trigonal AlNbCO (P3m1)
functional: GGA-PBEsol
remark: without LO-TO splitting
highest Γ-point phonon frequency: 759 cm-1

cubic strontium fluoride
functional: r²SCAN
calculated direct band gap: 7.683 eV

HfSiC2 (P3m1)
functional: LDA (VWN)
calculated VBM–CBM gap: 1.16 eV

cubic Zn3Au (Fm-3m)
functional: GGA-PBEsol
calculated VBM–CBM gap: 0.00 eV
observed: Zn3Au (primitive cubic, Pm-3n): band gap = 0 eV (a metal, no gap)

trigonal NiRhAl (P3m1)
functional: GGA-PBEsol
formation energy: -0.36 eV atom⁻¹

TiNiSi (F-43m), +2.4% uniaxial strain along [001]
functional: DFT-LDA
remark: doubtful
longitudinal stress in uniaxial tension (+) or compression (−): 5.423 GPa

rock-salt TaC (Fm-3m), +3.6% uniaxial strain along [001], other dimensions held
functional: GGA-PBEsol
ρλ figure of merit for basal-plane transport: 7.063 10⁻¹⁶ Ω m²
ρλ along the c-axis: 7.319 10⁻¹⁶ Ω m²
E(ε) − E(0): 28.36 meV/atom
longitudinal stress in uniaxial tension (+) or compression (−): 22.56 GPa

antifluorite sodium selenide
functional: GGA-PBEsol
remark: without LO-TO splitting
highest Γ-point phonon frequency: 177 cm-1